Simulation summary

SCAN+rVV10 predicts that substitutional Te on the Sb site in KBaSb (potassium barium antimonide) (space group F-43m) (site fraction 1/8) (remark: doubtful: the moment doesn't fit the electron count, so bands are partly filled on this k-mesh) has a calculated largest energy gap near the Fermi level of 1.294 eV and a calculated energy of the lowest unoccupied state relative to the highest occupied state of 0.000 eV.

LDA predicts that intermetallic Pd₄NiIn₅(110) surface (space group P4/mmm) (t_film = 9.1 Å) has a DOS within ~0.2 eV of E_F of 0.403 states/eV per atom.

SCAN+rVV10 gives intermetallic La₃Ru₂ (space group R-3c) a DOS within ~0.4 eV of E_F of 0.601 states/eV per atom.

PBEsol predicts that Hf4MnRh3 (space group P4/mmm) has a lattice constant a of 3.199 Å, a lattice parameter c of 12.84 Å, a volumetric mass density of 13.62 g/cc, a mean distance to the closest neighbouring atom of 2.752 Å and a smallest interatomic separation of 2.717 Å.

HISS gives substitutional W on the Mo site in A15 Mo₃Ge (doped with 8.33% tungsten) a DOS within ~0.4 eV of E_F of 0.382 states/eV per atom.

LDA gives a neutral C monovacancy (next to 1 Ge and 3 Si) in GeSi₃C (space group Cm) (40-atom supercell, referenced to the pure elements) (remark: doubtful: it includes the strain energy of another functional's geometry) a ΔE_f of -1.3 eV.

PBEsol predicts that intermetallic Be₆NiZn (space group R-3m) has a DOS within ~0.2 eV of E_F of 0.194 states/eV per atom, a Hill shear modulus of 79.49 GPa, a VRH Young's modulus of 200.5 GPa, an elastic stiffness constant C11 of 310.6 GPa, an elastic stiffness constant C12 of 76.47 GPa and an elastic stiffness constant C13 of 39.30 GPa.

PET-OMat-S (machine-learned potential) predicts that Ta substituting for V in Mg2VNi9 (space group P4/mmm) (1 in 4) has a substitutional energy of -0.5 eV.

SevenNet-l3i5 (machine-learned potential) gives Ag₄Ta₃NbO₁₂ (silver tantalum niobium oxide) (space group Im-3m) a bulk elastic modulus of 206 GPa.

HSE06 predicts that HfZrIrNi (space group F-43m) has a volume per atom of 17 Å^3/atom.

HSE06 predicts that a neutral Ir monovacancy in intermetallic Hf₂IrAl₃ (space group R-3m) (24-atom supercell, referenced to the pure elements) (remark: doubtful: it includes the strain energy of another functional's geometry) has a ΔE_f of 3.9 eV.

PBEsol gives GeHfO₃(11-20) surface (space group R3m) (t_film = 11.5 Å) a calculated bandgap of 2.9 eV.